First-principles data

At the PBEsol level, LiHfRhSn (F-43m, no. 216) shows a wavenumber of the lowest-lying optical phonon at the Brillouin zone centre (negative if imaginary) of 155.9 cm-1, an ε_∞ (isotropic average) of 17.09, an isotropically averaged refractive index n(λ → ∞) of 4.134 and a birefringence Δn (n_e − n_o) of 0.000.
At the r2SCAN+SOC level, Zr3MoSi2 (Fmm2, no. 42) shows a computed energy band gap of 0.00 eV.
At the PBEsol level, Nb3Au2 (I4/mmm) (-1.2% biaxial strain in the (001) plane) (remark: without LO-TO splitting) shows a highest phonon wavenumber at q = 0 (without LO–TO splitting) of 250 cm-1.
According to r²SCAN, Rh3Sn (I4/mmm, no. 139) (-1% (100) biaxial strain) has a density of states within about 0.2 eV of the Fermi energy of 1.278 states/eV per atom, a mean Fermi speed of 2.128 10⁵ m/s, an E_strain of 2.939 meV/atom and an average in-plane normal stress (+ tensile, − compressive) of -3.169 GPa.
At the rVV10 level, PoTeSe4 (P2/m, no. 10) (+3.6% shear, axes [100] and [010]) (remark: without LO-TO splitting) shows a highest phonon wavenumber at q = 0 (without LO–TO splitting) of 195 cm-1.
According to r²SCAN, HgZrPd (P4/nmm, no. 129) has a wavenumber of the lowest-lying optical phonon at the Brillouin zone centre (negative if imaginary) of 50.78 cm-1.
According to PBEsol, ZrFeRhGa (F-43m, no. 216) (+0.75% (001) biaxial strain) has a mean atomic volume of 14.4 A^3/atom.
At the PET-OMat-S (machine-learned potential) level, HfPdNi (I4mm, no. 107) shows a G_VRH of 45.68 GPa, a Young's modulus (Voigt–Reuss–Hill average) of 124.7 GPa, a C11 of 183.4 GPa, a C12 of 150.9 GPa, a C13 of 121.2 GPa and a C33 of 237.7 GPa.
At the LDA level, Al2CS (P-4m2, no. 115) (remark: doubtful: it includes the strain energy of another functional's geometry) shows a ΔE_f of -0.61 eV per atom.
At the PBEsol level, Ba3SrHf4O12 (Amm2, no. 38) shows a computed direct gap E_g,dir of 3.775 eV.
According to PBEsol, V4WC4 (I4/m, no. 87) has a density of states within about 0.2 eV of the Fermi energy of 0.474 states/eV per atom, a G_VRH of 189.8 GPa, a Young's modulus (Voigt–Reuss–Hill average) of 466.6 GPa, a C11 of 594.8 GPa, a C12 of 131.2 GPa and a C13 of 126.8 GPa.
According to PBEsol, Rb2NaHgF6 (Fm-3m, no. 225) (remark: doubtful: the average over energy may be far from the value at the Fermi level itself, and can even change the other way) has a density of states within about 0.2 eV of the Fermi energy of 0.834 states/eV per atom.
At the LDA level, Y3Cu (P4/mmm) shows a density of states within about 0.2 eV of the Fermi energy of 1.288 states/eV per atom and a mean Fermi speed of 2.782 10⁵ m/s.
According to HISS+SOC, RbCsAg3AuSb2 (Cm) has a computed energy band gap of 1.55 eV.
At the rVV10 level, LuAt3 (Cmcm) shows a mean atomic volume of 41.5 A^3/atom.
According to rSCAN, TaNiP (P-6m2) has a mean atomic volume of 13.2 A^3/atom.
At the r²SCAN level, Ag3NbS2TeSe (Cm, no. 8) (-2% (001) biaxial strain) shows an E_strain of 4.418 meV/atom and an average in-plane normal stress (+ tensile, − compressive) of -1.259 GPa.
According to vdW-DF2, MgZr3 (Fmmm, no. 69) has a computed energy band gap of 0.00 eV.
According to HSE06, 2H delafossite YCuO2 (+0.8% strain applied along the [0001] axis) has a computed direct gap E_g,dir of 4.093 eV, an E_strain of 0.694 meV/atom and a uniaxial tensile stress (negative in compression) of 1.820 GPa.
At the r2SCAN+D4+SOC level, Sr3BaS4 (Pm-3m, no. 221) shows a m_h* (harmonic average over directions) of 0.584 m_e.
At the TPSSh level, CdAlSbTe (R3m) (on the lattice of ZnAlSbTe) shows a computed energy band gap of 2.12 eV.
At the PET-OMAD-S (machine-learned potential) level, Mg4YSc3Ir2 (Amm2, no. 38) (remark: without LO-TO splitting) shows a highest phonon wavenumber at q = 0 (without LO–TO splitting) of 254 cm-1.
According to r2SCAN+D3(BJ), Ba3La4O9 (R3, no. 146) has an ε_∞ (isotropic average) of 3.965, an isotropically averaged refractive index n(λ → ∞) of 1.991 and a birefringence Δn (n_e − n_o) of -0.013.
At the rev-vdW-DF2 level, Li3Tl (Fm-3m, no. 225) (remark: without LO-TO splitting) shows a highest phonon wavenumber at q = 0 (without LO–TO splitting) of 345 cm-1.